Computed values

gas-phase dissociative ionization e⁻ + RhCp(C4H6) → Rh(C4H6)⁺ + Cp + 2 e⁻, ligand: butadiene
functional: B2GP-PLYP-D3(BJ)//ωB97X-D3(BJ)
remark: not checked against measurements
0 K thermochemical limit for the reaction: 10.84 eV

electron-impact dissociative attachment of AlHCl2 gas forming AlCl2 and H⁻
functional: CCSD(T)//ωB97X-D3(BJ)
remark: not checked against measurements
0 K thermochemical limit for the reaction: 2.87 eV

gas-phase dissociative electron attachment e⁻ + BH2(SMe) → BH(SMe)⁻ + H
functional: B2GP-PLYP-D3(BJ)//ωB97X-D3(BJ)
remark: not checked against measurements
0 K thermochemical limit for the reaction: 3.77 eV

gas-phase DEA reaction GeHF + e⁻ → GeH⁻ + F
functional: CCSD(T)//ωB97X-D3(BJ)
remark: not checked against measurements
0 K thermochemical limit for the reaction: 4.12 eV

gas-phase ion-pair formation e⁻ + AsCl2(NHtBu) → AsCl2⁻ + NHtBu⁺ (rearranged) + e⁻
functional: B2GP-PLYP-D3(BJ)//ωB97X-D3(BJ)
remark: not checked against measurements; a ground state's spin is unsure
0 K thermochemical limit for the reaction: 6.07 eV

electron-impact dissociative attachment of NbBr5 gas forming NbBr4 and Br⁻
functional: ωB97M-V//ωB97X-D3(BJ)
remark: not checked against measurements
0 K thermochemical limit for the reaction: -1.35 eV

gas-phase DEA reaction ICN + e⁻ → CN⁻ + I, parent molecule: cyanogen iodide
functional: CCSD(T)//ωB97X-D3(BJ)
remark: not checked against measurements
0 K thermochemical limit for the reaction: -0.60 eV

gas-phase dissociative ionization e⁻ + WCl5(NCMe) → WCl5⁺ + MeCN + 2 e⁻, NCMe: acetonitrile
functional: r2SCAN-D4//ωB97X-D3(BJ)
remark: not checked against measurements
0 K thermochemical limit for the reaction: 9.19 eV

gas-phase ion-pair formation e⁻ + Ru(C4H6)(CO)3 → Ru(CO)3⁻ + 1,3-C4H6⁺ + e⁻, ligand: butadiene
functional: B2GP-PLYP-D3(BJ)//ωB97X-D3(BJ)
remark: not checked against measurements
0 K thermochemical limit for the reaction: 9.71 eV

the gas-phase dissociative ionization e⁻ + InMe2(OPh) → InMe2 + OPh⁺ + 2 e⁻
functional: r2SCAN-D4//ωB97X-D3(BJ)
remark: not checked against measurements
0 K thermochemical limit for the reaction: 11.47 eV

the gas-phase dissociative electron attachment e⁻ + SnHI3 → SnI3 + H⁻
functional: PBE0-D3(BJ)//ωB97X-D3(BJ)
remark: not checked against measurements
0 K thermochemical limit for the reaction: 1.93 eV

gas-phase dissociative electron attachment e⁻ + HfF4(NCMe) → HfF3(NCMe) + F⁻, NCMe: acetonitrile
functional: ωB97M-V//ωB97X-D3(BJ)
remark: not checked against measurements
0 K thermochemical limit for the reaction: 3.25 eV